| Formula | Case | Theory | Remark | Result |
|---|---|---|---|---|
| a free-standing (011) film of 8 cation layers cut from polar orthorhombic (Pca21) Hf0.5Zr0.5O2 | polar axis c, Hf and Zr in alternate planes, with 3 × (O replaced by NH) on each face per 37 Å² cell | r2SCAN+rVV10 | not checked against measurements; includes the effect of the field from its faces' net charge; it may have no barrier to the lower form; rough, as the bare film leaves this phase; only metastable | E$_{sub}$ per O replaced by NH (referenced to the clean slab, NH$_3$ consumed, H$_2$O formed, negative if favored) 1.274 eV |
| a free-standing (011) film of 8 cation layers cut from polar orthorhombic (Pca21) ZrO2 | polar axis c, at +3% biaxial strain, with 1 × (OH⁻ added on the positive face and H⁺ added on the negative face) per 40 Å² cell | r2SCAN on r2SCAN+rVV10 geometries | not checked against measurements; includes the effect of the field from its faces' net charge; rough, as the bare film leaves this phase | ΔE$_{rxn}$ per pair of charges added to the faces (clean-slab reference, H$_2$O consumed, exothermic if negative) -0.792 eV |
| unsupported (011) nanosheet comprising 8 cationic layers of orthorhombic Pca21-HfO$_2$ | polar c axis, 3 O replaced with F (2 F per O) on each face of a 37 Å² surface cell | LDA on r2SCAN+rVV10 geometries | not checked against measurements; includes the effect of the field from its faces' net charge; rough, as the bare film leaves this phase | E$_{sub}$ per substitution of 2 F for one O on the pristine slab, using HF and producing H$_2$O (negative when energetically favoured) -1.804 eV |